Simulation summary

[ωB97X-D3(BJ)] the product complex of the gas-phase protolysis Rh(C2H4)2Cp + N2H4 → Rh(NH2NH)(C2H4)2 + CpH, singlet: H-C bond distance (bond that forms during the reaction) = 1.10 Å, MBO of the H–C bond that forms in the reaction = 0.92
[ωB97X-D3(BJ)] transition state of the gas-phase protolysis WH2Cp2 + HCOOH → WH2(HCOO)Cp + CpH, S = 0 pathway: length of the developing hydrogen–carbon bond = 1.13 Å, Mayer's bond order for the nascent hydrogen-carbon bond = 0.84
[ωB97X-D3(BJ)] the gas-phase protolysis Ru(EtCp)(dmpd) + HCl → Ru(dmpd)Cl + EtCpH, EtCpH: 1-ethylcyclopentadiene, dmpd: 2,4-dimethylpentadienyl: new H–C bond length in the second product = 1.11 Å, Mayer's bond order for the new hydrogen-carbon bond in the second-listed product = 0.92
[ωB97X-D3(BJ)] gas-phase reaction Al(CH3CH(CH3)O)(CH3)2 + Si(OH)(CH3)(OSiH3)2 → Al(OSi(CH3)(OSiH3)2)(CH3CH(CH3)O)(CH3) + CH4, second reactant: a molecular model of a silanol beside a methyl; surface modeled: a low-k organosilicate: new H–C bond length in the second product = 1.10 Å, Mayer's bond order for the new hydrogen-carbon bond in the second-listed product = 1.00
[ωB97X-D3(BJ)] transition state of the gas-phase reaction HfCp2Cl2 + SiH(OSiH3)3 → Hf(Si(OSiH3)3)CpCl2 + CpH, singlet path; second reactant: a molecular model of a hydride; surface modeled: silica: length of the developing hydrogen–carbon bond = 1.18 Å, Mayer's bond order for the nascent hydrogen-carbon bond = 0.67
[ωB97X-D3(BJ)] the transition state of the gas-phase protolysis Ir(EtCp)(chd) + HCOOH → Ir(HCOO)(chd) + EtCpH, singlet path; EtCpH: 1-ethylcyclopentadiene, chd: 1,3-cyclohexadiene: length of the developing hydrogen–carbon bond = 1.39 Å, Mayer's bond order for the nascent hydrogen-carbon bond = 0.45
[ωB97X-D3(BJ)] reactant complex of the gas-phase reaction HfCpCl3 + SiH3OH → Hf(OSiH3)Cl3 + CpH, singlet; second reactant: a molecular model of a lone silanol, in its smallest model; surface modeled: silica: H-C bond distance (bond that forms during the reaction) = 3.38 Å, MBO of the H–C bond that forms in the reaction = 0.00
[ωB97X-D3(BJ)] reactant complex of the gas-phase protolysis Ir(EtCp)(cod) + HI → Ir(cod)I + EtCpH, singlet; EtCpH: 1-ethylcyclopentadiene, cod: 1,5-cyclooctadiene: H-C bond distance (bond that forms during the reaction) = 2.78 Å, MBO of the H–C bond that forms in the reaction = 0.00
[ωB97X-D3(BJ)] product complex of the gas-phase silylation Ru(C2H5)Cp(CO)2 + SiH4 → Ru(C2H5)(SiH3)(CO)2 + CpH, spin multiplicity 1: H-C bond distance (bond that forms during the reaction) = 1.10 Å, MBO of the H–C bond that forms in the reaction = 0.96
[ωB97X-D3(BJ)] exit-channel complex of the protolysis Rh(CH2CHCH2)3(g) + H2O2(g) → Rh(CH2CHCH2)2(OOH)(g) + CH3CHCH2(g), spin multiplicity 1: H-C bond distance (bond that forms during the reaction) = 1.10 Å, MBO of the H–C bond that forms in the reaction = 0.94
[ωB97X-D3(BJ)] reactant complex of the gas-phase reaction Al(CH3CH(CH3)O)(CH3)2 + B(OH)(OSiH3)2 → Al(OB(OSiH3)2)(CH3CH(CH3)O)(CH3) + CH4, singlet; second reactant: a molecular model of boron's hydroxyl; surface modeled: silica: H-C bond distance (bond that forms during the reaction) = 3.27 Å, MBO of the H–C bond that forms in the reaction = 0.00
[ωB97X-D3(BJ)] transition state of the gas-phase protolysis Mo(CH2CHCH2)Cp(CO)2 + HCOOH → Mo(CH2CHCH2)(HCOO)(CO)2 + CpH, S = 0 pathway: length of the developing hydrogen–carbon bond = 1.48 Å, Mayer's bond order for the nascent hydrogen-carbon bond = 0.40
[ωB97X-D3(BJ)] transition state of the gas-phase silylation ScCp3 + SiH4 → Sc(SiH3)Cp2 + CpH, S = 0 pathway: length of the developing hydrogen–carbon bond = 1.44 Å, Mayer's bond order for the nascent hydrogen-carbon bond = 0.40
[ωB97X-D3(BJ)] gas-phase reaction Hf(CH3O)3Cp + Si(NH2)4 → Hf(NHSi(NH2)3)(CH3O)3 + CpH, second reactant: a molecular model of an amino group; surface modeled: silicon nitride: new H–C bond length in the second product = 1.11 Å, Mayer's bond order for the new hydrogen-carbon bond in the second-listed product = 0.92
[ωB97X-D3(BJ)] product complex of the gas-phase protolysis CoCp(CO)2 + CH3OH → Co(CH3O)(CO)2 + CpH, spin multiplicity 1: H-C bond distance (bond that forms during the reaction) = 1.10 Å, MBO of the H–C bond that forms in the reaction = 0.95
[ωB97X-D3(BJ)] transition state of the gas-phase silylation Ni(CH2CHCH2)Cp + SiH2Cl2 → Ni(SiHCl2)Cp + CH3CHCH2, S = 0 pathway: length of the developing hydrogen–carbon bond = 1.65 Å, Mayer's bond order for the nascent hydrogen-carbon bond = 0.24
[ωB97X-D3(BJ)] reaction intermediate on the gas-phase addition pathway from MoO2Br2 and HCHO to Mo(HCOO)(OH)Br2, singlet, whose only reacting bonds are the old H-C and the new C-O: r(H–C) of the scissile bond = 1.10 Å, Mayer bond order of the reaction's scissile H–C bond = 0.93, H-O bond distance (bond that forms during the reaction) = 3.87 Å, MBO of the H–O bond that forms in the reaction = 0.00, C-O bond distance (bond that forms during the reaction) = 1.42 Å, MBO of the C–O bond that forms in the reaction = 0.85
[ωB97X-D3(BJ)] reaction intermediate on the gas-phase addition pathway from MoO2F2 and HCHO to Mo(HCOO)(OH)F2, singlet, whose only reacting bonds are the old H-C and the new C-O: r(H–C) of the scissile bond = 1.10 Å, Mayer bond order of the reaction's scissile H–C bond = 0.93, H-O bond distance (bond that forms during the reaction) = 3.65 Å, MBO of the H–O bond that forms in the reaction = 0.00, C-O bond distance (bond that forms during the reaction) = 1.41 Å, MBO of the C–O bond that forms in the reaction = 0.87
[ωB97X-D3(BJ)] transition state of the gas-phase reaction Al(CH3CH(CH3)O)(CH3)2 + Si(NH2)4 → Al(NHSi(NH2)3)(CH3CH(CH3)O)(CH3) + CH4, singlet path; second reactant: a molecular model of an amino group; surface modeled: silicon nitride: length of the developing hydrogen–carbon bond = 1.43 Å, Mayer's bond order for the nascent hydrogen-carbon bond = 0.44
[ωB97X-D3(BJ)] transition state of the gas-phase protolysis Ir(MeCp)(chd) + HCl → Ir(chd)Cl + MeCpH, singlet path; MeCpH: 1-methylcyclopentadiene, chd: 1,3-cyclohexadiene: length of the developing hydrogen–carbon bond = 1.17 Å, Mayer's bond order for the nascent hydrogen-carbon bond = 0.73
[ωB97X-D3(BJ)] the product complex of the gas-phase protolysis Pt(CH2CHCH2)2 + HCOOH → Pt(CH2CHCH2)(HCOO) + CH3CHCH2, singlet: H-C bond distance (bond that forms during the reaction) = 1.10 Å, MBO of the H–C bond that forms in the reaction = 0.96
[ωB97X-D3(BJ)] reactant complex of the gas-phase protolysis Ir(MeCp)(cod) + CH3OH → Ir(CH3O)(cod) + MeCpH, singlet; MeCpH: 1-methylcyclopentadiene, cod: 1,5-cyclooctadiene: H-C bond distance (bond that forms during the reaction) = 2.63 Å, MBO of the H–C bond that forms in the reaction = 0.02
[ωB97X-D3(BJ)] transition state of the gas-phase reaction HfCpCl3 + Si(NH2)4 → Hf(NHSi(NH2)3)Cl3 + CpH, singlet path; second reactant: a molecular model of an amino group; surface modeled: silicon nitride (remark: another of the model's groups binds in the highest saddle, which may lie too low): length of the developing hydrogen–carbon bond = 1.32 Å, Mayer's bond order for the nascent hydrogen-carbon bond = 0.56
[ωB97X-D3(BJ)] transition state of the gas-phase reaction Hf(CH3O)(MeCp)2(CH3) + B(OH)(OSiH3)2 → Hf(OB(OSiH3)2)(CH3O)(MeCp)(CH3) + MeCpH, singlet path; second reactant: a molecular model of boron's hydroxyl; surface modeled: silica; MeCpH: 1-methylcyclopentadiene: length of the developing hydrogen–carbon bond = 1.36 Å, Mayer's bond order for the nascent hydrogen-carbon bond = 0.53